DFT results

Crystal; Symmetry; System; Functional; Result
C5N8Sn; I-4, #82; at 9 GPa; GGA-PBEsol; "cell parameter a 6.446 Å; length of lattice vector c 5.527 Å; ρ 4.206 g/cm3; average distance from each atom to its closest neighbor 1.381 Å; minimum first-shell coordination distance d_min of Sn 2.014 Å; d_max from Sn to its first coordination shell 2.014 Å"
CoFeO2; P3m1, #156; +1.5% uniaxial strain along [0001]; GGA-PBEsol; "cell parameter a 3.038 Å; length of lattice vector c 14.09 Å; ρ 6.492 g/cm3; average distance from each atom to its closest neighbor 2.101 Å; minimum first-shell coordination distance d_min of Co 2.088 Å; d_max from Co to its first coordination shell 2.124 Å"